Crystal  System  Functional  Remark  Result
Ga-Zn-O in the amorphous phase (Ga:Zn at. ratio 1:5)  Zn atom (bonded to 4 O and 1 H; to 4 O without the defect; 2.02 Å from the defect) at interstitial H (charge -1; as H on metal; nearest metals Zn at 1.5 Å, Zn at 2.0 Å, Zn at 2.7 Å, Zn at 2.8 Å and Zn at 3.0 Å)  HSE06 on r2SCAN geometries  such values missed their lab check; a learned potential made the glass; usually not the lowest form at this charge; the sign means little, as η is near 1  quadrupole coupling C_Q of ⁶⁷Zn 9.2 MHz
In-Zn-O in the amorphous phase (In:Zn at. ratio 1:2)  Zn atom (with a share of the trapped electrons; neighbours O at 1.95, 2.01 and 2.05 Å; nearest metal In at 2.56 Å; 4.64 Å from the defect) at interstitial H (charge -1; as a hydroxyl; nearest metals Zn at 2.5 Å, Zn at 2.7 Å, In at 2.8 Å, Zn at 2.8 Å and In at 3.1 Å)  r2SCAN meta-GGA  such values missed their lab check; a learned potential made the glass; it may ionize in a larger cell; metals trap two of the electrons, and in HSE06 such forms are almost never as stable as charge +1; includes a lasting rearrangement of the glass  quadrupole coupling C_Q of ⁶⁷Zn -20.8 MHz; field-gradient asymmetry η 0.56
amorphous indium gallium zinc oxide with an atomic ratio of In:Ga:Zn = 1:3:2  Zn atom (bonded to 4 O; 2.59 Å from the defect) at interstitial H (charge -1; as H on metal; nearest metals Zn at 1.8 Å, In at 2.0 Å, Zn at 2.6 Å, Ga at 2.8 Å and Ga at 2.9 Å)  r2SCAN meta-GGA  such values missed their lab check; a learned potential made the glass; usually not the lowest form at this charge  quadrupole coupling C_Q of ⁶⁷Zn -28.3 MHz; field-gradient asymmetry η 0.85
amorphous indium gallium zinc oxide with an atomic ratio of In:Ga:Zn = 2:1:3  Zn atom (bonded to 4 O; to 5 O without the defect; 2.45 Å from the defect) at an O vacancy holding one H (charge +1; as H on metal; the missing O was bonded to 3 In and 1 Zn; nearest metals In at 2.0 Å, In at 2.1 Å, Zn at 2.5 Å, In at 2.6 Å and Zn at 3.2 Å)  LAK on r2SCAN geometries  such values missed their lab check; a learned potential made the glass  quadrupole coupling C_Q of ⁶⁷Zn 18.6 MHz
amorphous Ga-Zn oxide (Ga:Zn = 1:2)  Zn atom (bonded to 4 O; 2.45 Å from the defect) at an O vacancy holding one H (charge +1; as H on metal; the missing O was bonded to 1 Ga and 3 Zn; nearest metals Ga at 1.8 Å, Zn at 2.3 Å, Zn at 2.4 Å, Zn at 2.5 Å and Zn at 3.6 Å)  HSE06 on r2SCAN geometries  such values missed their lab check; a learned potential made the glass  quadrupole coupling C_Q of ⁶⁷Zn 29.8 MHz
amorphous In-Ga-Zn oxide (In:Ga:Zn = 1:3:6)  Zn atom (bonded to 4 O; 2.53 Å from the defect) at an O vacancy holding two H (charge +2; as one H on metal and a hydroxyl; the missing O was bonded to 2 Ga and 1 Zn; nearest metals Ga at 1.8 Å, Ga at 1.9 Å, Zn at 2.6 Å, Zn at 3.2 Å and Ga at 3.4 Å)  HSE06 on r2SCAN geometries  such values missed their lab check; a learned potential made the glass; the sign means little, as η is near 1  quadrupole coupling C_Q of ⁶⁷Zn -31.4 MHz